Simulation summary

compound	space group	system	theory	computed gap between the highest occupied and lowest unoccupied levels [eV]	total spin moment ms of the cell [μ_B]	maximum site-projected spin moment [μ_B]
ordered Ba0.8Ca0.2F2	I4/m, No. 87	Va(Ba) (q = 0), cell size N_atoms = 30	DD-r²SCANH	6.768	2	0.528